Computed values

compound; symmetry; case; functional; result
Co2YP2; #69; -; DFT-HSE06; V/N 13.6 A^3/atom
ordered Mg0.5Hg0.5MoN2; #164; -; DFT-r2SCAN; "mass per unit volume 8.353 g/cm3; mean nearest-neighbour (NN) spacing 2.189 angstrom; lattice parameter a 2.918 angstrom; lattice parameter c 12.75 angstrom; mean Hg-site bond distance (CN = 6) 2.918 angstrom"
AlCoTi; #107; ε_[001] = -0.5%, uniaxial; MACE-MPA-0 (machine-learned potential); V/N 13.9 A^3/atom
AlMg4; #71; -; BEEF-vdW; ΔH_f 0.02 eV/atom